loss of one H atom from adsorbed (CH3)2NNH2 to the Mo(110) surface, leaving CH3N(CH2)NH2* and H*, at a (CH3)3CN precoverage of 2.9 per nm², 1.75 nm² surface supercell by harmonic transition-state theory on optB88-vdW//rev-vdW-DF2 (remark: the same calculation in rev-vdW-DF2 missed its lab check on clean surfaces' barriers; any barrier to entering the layer is left out; may be too fast, as any rise to the separated fragments isn't counted) => log10 of the reaction probability per collision from the gas (300 °C, if the layer doesn't block it) -4.3
a-InGaO (In:Ga = 3:1), In atom (with a share of the trapped electrons; neighbours O at 2.13, 2.17, 2.18 and 2.25 Å; nearest metal In at 3.07 Å; 1.74 Å from the defect) at an O vacancy (charge 0; the missing O was bonded to 4 In; nearest metals In at 1.7 Å, In at 2.2 Å, In at 2.4 Å, In at 2.8 Å and In at 3.3 Å) by HSE06 on r²SCAN geometries (remark: such values missed their lab check, which had only other elements; a learned potential made the glass; it may ionize in a larger cell; the sign means little, as η is near 1) => quadrupole coupling C_Q of ¹¹⁵In 204 MHz, field-gradient asymmetry η 0.87
clean Si0.5Ge0.5(100)-p(2×2) with buckled dimers, intact adsorbed SiMe3Cl, surface coverage 0.82 nm⁻² by r²SCAN on r²SCAN+rVV10 geometries (remark: one random arrangement of the alloy; at best metastable, as a reacted form is lower) => shift of the vacuum level by the adsorbate (relative to the adsorbate-free surface) -1.07 eV
a-InZnO (In:Zn = 1:5), O atom (neighbours Zn at 1.97 Å (which has 4 O), Zn at 1.98 Å (4 O), Zn at 1.99 Å (4 O), In at 2.10 Å (5 O); 3.58 Å from the defect) at an O vacancy (charge +2; the missing O was bonded to 1 In and 2 Zn; nearest metals In at 2.1 Å, Zn at 2.3 Å, Zn at 2.4 Å, Zn at 3.1 Å and Zn at 3.1 Å), 1 eV broadening, energies calibrated against the measured ZnO peak by LAK with a full core hole on r²SCAN geometries (remark: not checked against measurements; a learned potential made the glass) => peak cross-section of the O K-edge absorption (1st of 2 peaks) 0.75 Mb, peak cross-section of the O K-edge absorption (2nd of 2 peaks) 1.21 Mb
Rh(100) surface with adsorbed Rh(acac)(CO)2, acac: acetylacetonate by optB88-vdW//rev-vdW-DF2 (remark: the same calculation in rev-vdW-DF2 missed its lab check) => adsorption energy (negative if bound) -4.00 eV, formation energy (against Rh(s), CH4(g), H2O(g) and H2(g)) 5.35 eV
trigonal Ni2Al3 (space group P-3m1, no. 164), substitutional Rh on the Ni site by RPBE on r²SCAN geometries (remark: not checked against measurements) => solution energy (against bulk Rh and bulk Ni) -0.51 eV
hexagonal TaN (tantalum nitride) (space group P-62m, no. 189), migration of the Li interstitial by r²SCAN (remark: not checked against measurements; may not be converged with the cell's size) => solution energy at the highest saddle (against bulk Li) 5.93 eV
quartz (silica) (space group P3221, no. 154), C–Cu complex (C(O)–Cu(i)), μ_tot(q = +3) = 0 μB, μ_tot(q = +2) = 1 μB, q = +2 in a metastable atomic configuration by DD-r²SCAN (remark: the same atoms are lower as another defect; a lower electronic state was found; the pair isn't bound at some charges; an unsure charge correction; such values missed their lab check) => vertical emission energy if radiative (electron capture at charge +3) 6.05 eV, vertical photoionization energy (electron release from charge +2) 9.68 eV, vertical emission energy if radiative (hole capture at charge +2) 0.90 eV, vertical photoionization energy (hole release from charge +3) 4.53 eV
monoclinic HfO2 (space group P21/c), Ba on Hf's site next to interstitial H, charge -3, on the O site with 3 Hf at 2.04 to 2.14 Å, atom: O with 2 Hf at 1.96 to 2.05 Å, 2 O at 2.37 to 2.51 Å and 1 Ba at 2.45 Å, part of the defect by HSE06 ΔSCF on r²SCAN geometries (remark: such values missed their lab check) => core-level O 1s binding-energy shift (relative to the mean over O's sites in the perfect crystal) -1.83 eV
dissociation of adsorbed Al(CH3)3Cl into adsorbed Al(CH3)3 and Cl on the C-covered, Al-terminated Al3Ta(110) surface (8.6 C nm⁻²), 1.4 nm² surface supercell by rev-vdW-DF2 (remark: this method missed its lab check on clean surfaces' barriers; the layer has a lower arrangement that the search missed; the surface itself rearranges; counts from the reactant's rearranged layer; may include a further rebuilding of the surface; the clean surface's value is doubtful) => energy of the transition state less that on the clean surface, both relative to the gas -0.78 eV
an O vacancy near the interface of SiO2 on Si0.75Ge0.25(001) strained to Si, 2.0 Å into the amorphous SiO2 from interface 1, total charge 0, reaction: Si-Si + NH3 → Si-NH2 + H-Si by r²SCAN (remark: one path at one site in one model; an end point may not be fully relaxed; may include a change elsewhere in the stack; more than one step, with one saddle converged; the path dips below its end; only H's modes are counted, with one too many at the saddle; not checked against measurements) => zero-point correction to the forward barrier (with hydrogen) -0.066 eV, zero-point correction to the forward barrier (with deuterium) -0.046 eV, zero-point correction to the reverse barrier (with hydrogen) 0.033 eV, zero-point correction to the reverse barrier (with deuterium) 0.023 eV, zero-point correction to the reaction energy (with hydrogen) -0.098 eV, zero-point correction to the reaction energy (with deuterium) -0.070 eV
CH3CHOH adsorbed on Ru(0001) precovered with 2.9 tmm per nm², 1.02 nm² cell, tmm: trimethylenemethane by rev-vdW-DF2 => shortest bond from adsorbate C to surface Ru 2.17 Å, shortest bond from adsorbate H to surface Ru 1.92 Å, shortest bond from adsorbate O to surface Ru 2.26 Å, longest C-H bond length within the adsorbate 1.16 Å, C-C bond length within the adsorbate 1.53 Å, C-O bond length within the adsorbate 1.50 Å
hydroxylated bixbyite In2O3(111), with 3.4 bridging OH per nm², reaction O-H* + WF6 → O-WF5* + HF (first ligand exchange), 1.78 nm² cell by RPBE//r²SCAN+rVV10 (remark: r2SCAN+rVV10 missed its lab check on barriers; other bonds change too) => activation barrier (from the adsorbed state) 0.23 eV, transition-state energy (relative to the separated reactants) -0.04 eV, reverse barrier (from the adsorbed products) 0.75 eV, overall barrier (largest rise from any state to a later one, desorption included) 0.54 eV
reaction Al(CH3)* + H* → Al* + CH4* on Al/Cu-terminated η2-CuAl(001) (axes b < c < a) by harmonic transition-state theory on r²SCAN+rVV10//rev-vdW-DF2 (remark: the same calculation in rev-vdW-DF2 missed its lab check on barriers) => log10 of the backward rate constant in s⁻¹ (300 °C, per site at unit coverages) -0.2
N_O defect near the interface between amorphous HfO2 and the amorphous InGaZn4O7 beneath it, at a depth of 0.8 Å in amorphous InGaZn4O7 from interface 2, with 1 Hf, 1 In and 2 Zn nearest neighbors by HSE06 (remark: one site in one model; a metastable level; the glass itself may hold the carrier; includes a wider rearrangement of the stack; not converged with the cell's size; this method missed its lab check) => transition level above valence band of amorphous InGaZn4O7 (+3/+2) 2.08 eV, transition level below conduction band of amorphous InGaZn4O7 (+3/+2) 0.39 eV, transition level above valence band of amorphous HfO2 (+3/+2) 2.10 eV, transition level below conduction band of amorphous HfO2 (+3/+2) 3.45 eV, transition level above valence band of amorphous InGaZn4O7 (+2/+1) 2.33 eV, transition level below conduction band of amorphous InGaZn4O7 (+2/+1) 0.14 eV
H elimination from adsorbed Ir(hfac)(CO)2, Ir(hfac)(CO)2* → Ir(CF3C(O)CC(CF3)O)(CO)2* + H*, on Ir(211) at an Si precoverage of 2.2 nm⁻², 1.82 nm² cell, hfac: hexafluoroacetylacetonate by harmonic transition-state theory on rev-vdW-DF2 (remark: this method missed its lab check on clean surfaces' barriers; may be too fast, as any rise to the separated fragments isn't counted) => log10 of the forward rate constant in s⁻¹ (200 °C) 7.4, log10 of the forward rate constant in s⁻¹ (300 °C) 8.5, log10 of the forward rate constant in s⁻¹ (400 °C) 9.3, log10 of the reaction probability per collision from the gas (300 °C) 0.0
P substituting for Si at the (101) twin boundary in C54 TiSi2, 1.24 solute atoms per nm², with a the shortest axis and c the longest by PBEsol (remark: not checked against measurements; the solute's site lies off the boundary plane) => segregation energy from the same sort of site in bulk TiSi2 (negative if bound) (most stable site) 0.08 eV
aqueous H2O2 with HF oxidizing the Si-Si bond of the Si native-oxide model cluster SiH(OSiH3)2-SiH3, 1 mol dm⁻³ preassociated etchant, 3 further water molecules treated explicitly, oxidation in one elementary step by r²SCAN-D4/SMD//B3LYP-D4 (remark: this method missed its lab check; the change with temperature is unreliable) => log10 of the Eyring rate per bond in s⁻¹ (80 °C, 1 mol/L of preassociated etchant) 2.7
Si-O bond breaking by F⁻(aq) in SiO2 modeled as a SiF3-OSi(OH)3 cluster, with 4 extra explicit water molecules and 1 M etchant, via an associative route by PBE0-D3(BJ)/SMD//B3LYP-D4 (remark: this method missed its lab check; in ωB97M-V/SMD it lies below a neighboring minimum, so is no barrier from that side) => Gibbs energy of the third transition state relative to the separated reactants (2 H transfers, 25 °C) -4.9 kJ/mol, Gibbs energy of the fourth transition state relative to the separated reactants (H transfer, 25 °C) -9.4 kJ/mol
amorphous 3:1:1 indium-gallium-zinc oxide, O atom (bonded to 2 In, 1 Ga and 1 Zn; to 1 In, 1 Ga and 1 Zn without the defect; 2.91 Å from the defect) at an O vacancy (charge 0; the missing O was bonded to 2 In and 2 Zn; nearest metals In at 1.6 Å, In at 1.8 Å, Zn at 2.3 Å, Zn at 2.5 Å and Zn at 3.2 Å) by LAK on r²SCAN geometries (remark: such values missed their lab check; a learned potential made the glass; includes a lasting rearrangement of the glass) => quadrupole coupling C_Q of ¹⁷O 3.87 MHz
sapphire (aluminum oxide), N–Zr complex (N(O)–Zr(Al)), q = -1, S = 1/2, approximately C1 symmetry by DD-PBE0 on HSE06 geometries => net spin on all the Al atoms 0.04 electrons, net spin on all the N atoms 0.00 electrons, net spin on all the O atoms 0.27 electrons, net spin on all the Zr atoms 0.70 electrons
ZnSe (zinc selenide), N–vacancy complex (N(Se)–V(Se)), charge -1, Cs symmetry, local vibrational mode: the 4th highest of 4, mostly of atoms other than the defect's N by r²SCAN (remark: the structure may be metastable in r2SCAN; may lie within the host's longitudinal optical band) => harmonic wavenumber 259 cm-1
gaseous LaBr, name: lanthanum monobromide by binary-encounter-Bethe (BEB) theory on G0W0 levels//ωB97X-D3(BJ) (remark: not checked against measurements; a ground state's spin is unsure; spin-contaminated) => electron-impact ionization rate coefficient (Maxwellian electrons, kT = 2 eV) 4.4e-15 m³/s, electron-impact ionization rate coefficient (Maxwellian electrons, kT = 3 eV) 1.6e-14 m³/s, electron-impact ionization rate coefficient (Maxwellian electrons, kT = 5 eV) 5.3e-14 m³/s, electron-impact ionization rate coefficient (Maxwellian electrons, kT = 10 eV) 1.6e-13 m³/s
the gas-phase dissociative ionization e⁻ + WCl5(OH) → WCl4(OH) + Cl⁺ + 2 e⁻ by CCSD(T)//ωB97X-D3(BJ) (remark: not checked against measurements; some of this molecule's thresholds have a large triples correction) => thermochemical threshold energy at 0 K 14.97 eV
bare NiSi (010) substrate (Pnma axes, b < a, c), C atom (bonded to H and 2 C; one of 2 alike) of intact adsorbed CoCp2, surface coverage 0.89 nm⁻² by r²SCAN ΔSCF on r²SCAN+rVV10 geometries (remark: its lab check passed, but had no case like this; the thin slab distorts; the surface is metastable, as it has a lower form; partly dissociated, with a bond stretched by over 18%; a bond of the surface opens) => core-level C 1s binding energy (from the Fermi level, calibrated to one measured line) 284.18 eV
PF3(ads) → PF2(ads) + F(ads) on Si-terminated Mo5Si3(110) by rev-vdW-DF2 (remark: this method missed its lab check) => activation barrier from the adsorbed reactant 0.84 eV, energy of the transition state relative to the gas-phase reactant -0.39 eV
amorphous WO3, reaction W-O + NH3 → W-NH2 + H-O of one molecule with one W-O bond, at one 1.93 Å bond picked as typical, with the attacked W bonded to 6 O, and the leaving O to 2 W at an angle of 109° to the bond by rev-vdW-DF2 on r²SCAN+rVV10 geometries (remark: barely checked against measurements; a learned potential made the glass; its cells are open ones, with large voids; probably about 0.2 eV too low, to judge by coupled cluster on molecules; the search is unsure in glasses with a metal; the attacked bond doesn't fully break) => transition-state energy (relative to the free gas and the empty glass) 0.62 eV, activation barrier (from the molecule's lowest state beside the bond) 1.36 eV
ZrB2 (space group P6/mmm), Nb migration by the vacancy mechanism, on Zr's site, paired with a vacancy of Zr by r²SCAN => Bader charge of Nb (in the lowest state) 1.37 e, magnetic moment of Nb (in the lowest state) 0 μB, relaxation volume (in the lowest state) -7.4 Å³, shortest Nb-B distance (in the lowest state) 2.52 Å, shortest Nb-Zr distance (in the lowest state) 3.15 Å
β-gallium(III) oxide, Li–Sn complex (Li(Ga)–Sn(Ga)), charge +1, spin 1, on the Ga site with 4 O at a mean 1.84 Å and the Ga site with 6 O at a mean 2.00 Å, about Cs symmetry, nucleus: Ga with 6 O at 1.93 to 2.07 Å, 2.01 Å from the atom with the most spin, mean of 2 alike by DD-PBE0 on HSE06 geometries => quadrupole coupling eQVzz/h of ⁶⁹Ga 11.0 MHz, net spin on the atom (in its Voronoi cell) -0.006 electrons
SiH3Cl/Si-terminated CoSi2(111) with an Co precoverage of 5.4 nm⁻², 1.12 nm² surface supercell by rev-vdW-DF2 (remark: an adsorbed state may be short-lived; it may split as it lands) => shortest bond from adsorbate Si to surface Co 2.29 Å, shortest bond from adsorbate Si to surface Si 2.65 Å, shortest bond from adsorbate H to surface Co 1.53 Å, shortest bond from adsorbate Cl to surface Co 2.31 Å, longest Si-H bond length within the adsorbate 1.90 Å, Si-Cl bond length within the adsorbate 2.22 Å
complex of hydrogen with silicon-site phosphorus close to where Si3N4 meets (001)-oriented Si, d_int = 9.3 Å (in Si, from interface #1) by r²SCAN (remark: one site in one model; not checked against measurements) => binding energy (positive if bound) relative to a free H atom (charge +1 before and after) 0.92 eV, binding energy (positive if bound) relative to a free H atom (Fermi level at the VBM of Si) 0.92 eV
GaN (gallium nitride), Ru interstitial, charge +1, spin 1/2, about Cs symmetry, nucleus: Ga with 4 N at 1.84 to 2.14 Å and 1 Ru at 2.28 Å, 2.28 Å from the atom with the most spin, mean of 2 alike by DD-PBE0 on HSE06 geometries (remark: this charge is never the stable one) => quadrupole coupling eQVzz/h of ⁶⁹Ga -68.7 MHz, net spin on the atom (in its Voronoi cell) 0.002 electrons